DFT results

Q: What does AM05 give for Rb3LaCl6(010) surface (C2/m, monoclinic) (12.0 Å film) (remark: doubtful: it includes the strain energy of another functional's geometry)?
A: The surface energy per unit area is 0.2 J m⁻².

Q: What does r²SCAN give for the (110) surface of Fe2Ge (I4/mmm) (10.8 Å film)?
A: The surface energy per unit area is 1.0 J m⁻².

Q: What does r2SCAN+D3(BJ)-ATM give for BaTiO3(010) surface (C2/c, monoclinic) (10.8 Å film)?
A: The surface energy per unit area is 0.7 J m⁻².

Task: estimate the SevenNet-l3i5+D3(BJ) (machine-learned potential) result for the (001) surface of BaTeO4 (P21/c) (20.3 Å film).
Answer: surface energy per unit area 0.6 J m⁻²

Q: What does GGA-PBEsol give for Sr3Zn2Sn4(110) surface (C2/m, monoclinic) (8.7 Å film)?
A: The surface energy per unit area is 0.7 J m⁻².

Task: estimate the LDA result for W7Ag(010) surface (Cmmm, orthorhombic) (11.1 Å film) (remark: doubtful: it includes the strain energy of another functional's geometry).
Answer: surface energy per unit area 3.3 J m⁻²

Task: estimate the GGA-PBEsol result for ordered In0.8Al0.2N(010) surface (Cm, monoclinic) (6.9 Å film).
Answer: surface energy per unit area 1.5 J m⁻²

Q: What does MEAM (force field) give for CoPt3(11-20) surface (R-3m, rhombohedral) (13.6 Å film)?
A: The surface energy per unit area is 2.2 J m⁻².

Task: estimate the EAM (force field) result for CoNi3(11-20) surface (R-3m, rhombohedral) (6.1 Å film).
Answer: surface energy per unit area 2.1 J m⁻²

Q: What does GGA-PBEsol give for eta-TiNi3(0001) surface (P6_3/mmc, hexagonal) (14.4 Å film)?
A: The surface energy per unit area is 2.4 J m⁻².

Q: What does HSE12s give for Sc3Ru3BP2(10-10) surface (P-62m, hexagonal) (5.6 Å film) (remark: doubtful: it includes the strain energy of another functional's geometry)?
A: The surface energy per unit area is 2.3 J m⁻².

Q: What does HISS give for the (11-20) surface of SrCa3Cu4 (P3m1) (10.4 Å film) (remark: doubtful: it includes the strain energy of another functional's geometry)?
A: The surface energy per unit area is 0.7 J m⁻².